DFT results

At the GGA-PBEsol level, neutral copper on the manganese site in cubic MnCu₃Te₄ [P4̄3m] (simulation box of 32 atoms) shows a density of states within about 0.4 eV of the Fermi energy of 0.587 states/eV per atom, a spin polarisation in the vicinity of the Fermi level of 11.55 % and a largest on-site spin moment of 3.118 μB. At the rev-vdW-DF2 level, a neutral hydrogen interstitial defect in tetragonal Ta₂Mo [I4/mmm] (simulation box of 27 atoms) shows a density of states within about 0.4 eV of the Fermi energy of 0.847 states/eV per atom. At the r2SCAN meta-GGA level, cadmium incorporated on the magnesium sublattice in monoclinic MgLaNi₂As₂ [C2/m] (on 1 of 4 sublattice sites) shows a density of states within about 0.4 eV of the Fermi energy of 0.476 states/eV per atom. According to HSE06 hybrid DFT, tetragonal TbCoC [P4₂/mmc] has a density of states within about 0.4 eV of the Fermi energy of 0.222 states/eV per atom, a spin polarisation in the vicinity of the Fermi level of 14.30 % and a largest on-site spin moment of 5.944 μB.